crystal & symmetry & case & theory & remark & result \\
\hline
ScPdLiAl & F-43m, #216 & cell parameters taken from ScNiLiAl & MS2 & - & calculated band-gap energy 0.00 eV \\
Y4BiSb3 & Cmmm, #65 & at p = 4 GPa & r²SCAN & - & unit cell dimension a 8.660 Å; b 12.24 Å; unit-cell parameter c 4.324 Å; ρ 6.737 g/cm³; average nearest-neighbor distance ⟨d_NN⟩ 3.050 Å; shortest Sb nearest-neighbour distance 3.040 Å \\
V3Ag & Pm-3m & at 7.5 GPa & GGA-PBEsol & - & V/N 13.4 Å3/atom \\
VSi2 & I4/mmm & - & r2SCAN+SOC & - & DOS near E_F (about ±0.2 eV) 0.378 states/eV per atom; structural energy difference relative to the P6422 form 74.13 meV/atom \\
KRhF6 & R-3, #148 & (10-10) biaxial strain, ε_∥ = +2%, ε_⊥ = 0 & HSE06 & - & magnetization M 0.25 μB per atom \\
VPtS3Se & P3m1, #156 & ferromagnetic (10-10) planes stacked antiferromagnetically & M06-SX & - & highest spin moment of any atom 1.400 Bohr magnetons \\
MgSnAs2O8 & C2/m, #12 & - & r²SCAN & - & conduction-band effective mass 0.38 m₀ \\
Pt3Cu4 & R3m, #160 & - & PET-OMAD-S (machine-learned potential) & - & bulk modulus B_0 199 GPa \\
CdGa4Bi4Se & R3m & at 2 GPa & r²SCAN & - & V/N 30.2 Å3/atom \\
LaFCl2 & R3m, #160 & +1% strain applied along the [1-100] axis & PBEsol+D3 & doubtful: it relaxed to a cell whose proportions differ from the given one's by over 8% & hole conductivity effective mass (directional harmonic mean) 0.928 m₀; strain energy 0.591 meV/atom; uniaxial normal stress (compression negative) 0.840 GPa \\
Au3Cu & I4/mmm, #139 & - & BEEF-vdW & - & DOS near E_F (about ±0.2 eV) 0.292 states/eV per atom; ⟨v_F⟩ 11.55 10⁵ m/s \\
MnFePtNi5 & Amm2 & +3% uniaxial strain along [100], other dimensions held & HSE06 & - & DOS near E_F (about ±0.2 eV) 0.150 states/eV per atom; spin polarization near E_F 22.88 %; highest spin moment of any atom 3.971 Bohr magnetons \\